When PbSn2HgTe4 (Imma) (Imma order with 62% unlike pairs) is calculated with SOGGA, the computed band gap is 0.00 eV.

We ran HSE06 on Sc3Ti2N4 (R-3m) (on the lattice of Sc3Zr2N4) and found that its computed band gap is 0.00 eV.

We ran AM05 on PbCoS2 (P4/nmm) (spins alternating (100) planes) and found that its computed band gap is 0.00 eV.

When Li2Bi2O2SSe (P4mm) is calculated with HSE06+D3, the computed band gap is 2.16 eV.

When Ti6ScInN2 (P4/mmm) is calculated with PBEsol, the computed band gap is 0.00 eV.

When RbKMg2BiSb (Pmm2) is calculated with B1WC, the computed band gap is 1.41 eV.

We ran SCAN+rVV10 on NbPt2S4Se2 (C2/m) and found that its computed band gap is 0.00 eV.

When Cu4SiGeTe6 (Cm) (-1.6% biaxial strain in the (100) plane) is calculated with HSE06, the computed band gap is 0.00 eV.